DFT results

B at the Cu(111)‖3C-SiC(111) coincidence interface, SiC being Si-terminated, 1 solute per 0.72 nm², 13:9 surface unit cell match, twist angle 13.9°, SiC strain -1.4% and -1.4% by DFT-r2SCAN (remark: not checked against measurements; an idealized interface, with no sites tried inside the SiC; the conductor would break within itself first; includes a transfer of charge that parted faces wouldn't have) -> E_FS^seg, bulk Cu interstitial site to SiC fracture surface (negative if bound) -2.30 eV